Ge on P's site in free-standing monolayer phosphorene was studied in HSE06 (remark: depends on the cell's size; such values missed their lab check), where its charge-state transition level (0/+) referenced to the VBM equals -0.26 eV, its charge-state transition level (0/+) under the CBM equals 1.86 eV and its vacuum-aligned ε(+1/0) equals -5.72 eV.

Y on Se's site in free-standing monolayer 1T-PtSe2 was studied in r²SCAN+rVV10 (remark: the same atoms are lower as another defect; such values missed their lab check), where its charge-state transition level (0/+) referenced to the VBM equals 0.33 eV, its charge-state transition level (0/+) under the CBM equals 1.25 eV, its vacuum-aligned ε(+1/0) equals -5.62 eV, its charge-state transition level (−/0) referenced to the VBM equals 0.82 eV, its charge-state transition level (−/0) under the CBM equals 0.75 eV and its vacuum-aligned ε(0/-1) equals -5.13 eV.

Within dielectric-dependent range-separated hybrid r²SCAN, Ru_Mo+V_S defect complex in free-standing 2H-MoS2 single layer (remark: such values missed their lab check) is found to have a charge-state transition level (0/+) referenced to the VBM of 0.74 eV, a charge-state transition level (0/+) under the CBM of 2.01 eV, a vacuum-aligned ε(+1/0) of -5.92 eV, a charge-state transition level (−/0) referenced to the VBM of 2.16 eV, a charge-state transition level (−/0) under the CBM of 0.60 eV and a vacuum-aligned ε(0/-1) of -4.50 eV.

A vanadium substitutional on Al in sapphire (aluminium oxide) was studied in r²SCAN with HSE06 band edges (remark: less sure for a partly filled d or f shell; the host's gap may be too narrow; this method missed its lab check), where its charge-state transition level (+/2+) referenced to the VBM equals 1.92 eV, its charge-state transition level (+/2+) under the CBM equals 6.19 eV, its charge-state transition level (0/+) referenced to the VBM equals 3.06 eV, its charge-state transition level (0/+) under the CBM equals 5.05 eV, its charge-state transition level (−/0) referenced to the VBM equals 5.22 eV and its charge-state transition level (−/0) under the CBM equals 2.89 eV.